Formula  System  Theory  Remark  Shortest Ti–O bond [angstrom]  Maximum bond distance r_max(Ti–O) [angstrom]  Ti–C bond length to the adsorbate [angstrom]
bare rutile TiO2(110)  surface Ti atom (bonded to 5 O, and to C of the adsorbate; 0.9 Å below the adsorbate-free surface's top heavy atom) beside the adsorbed product of the step InMe3 → InMe2* + Me*, coverage 0.87 per nm²  r²SCAN+rVV10  the product may have lower forms  1.94  2.37  2.07